{"compound": "4H-SiC", "space_group": "P6₃mc", "system": "Si-site Be next to Si-site vanadium, 4H polytype, charge -2, spin 1/2, on the hexagonal site of Si and the quasi-cubic site of Si, about Cs symmetry, nucleus: Si with 4 C at 1.87 to 1.91 Å, 3.21 Å from the atom with the most spin, mean of 2 alike", "method": "PBEsol on HSE06 geometries", "remark": "the isotropic part lacks core polarization", "Fermi-contact hyperfine coupling a for silicon-29 [MHz]": -32.5, "silicon-29 dipolar hyperfine coupling constant (A∥ − A_iso)/2 [MHz]": -1.48}
{"compound": "c-Si", "system": "Pt on a lattice site next to Se on a lattice site (Pt_Si–Se_Si), charge 0, spin 1, about C3v symmetry, nucleus: Si with 4 Si at 2.36 Å, 5.94 Å from the atom with the most spin, mean of 6 alike", "method": "DD-PBE0 on HSE06 geometries", "remark": "the ground state is unsure; sensitive to the k-mesh; rough, as it's sensitive to the k-mesh; the isotropic part lacks core polarization", "Fermi-contact hyperfine coupling a for silicon-29 [MHz]": -19.7, "silicon-29 dipolar hyperfine coupling constant (A∥ − A_iso)/2 [MHz]": -2.18}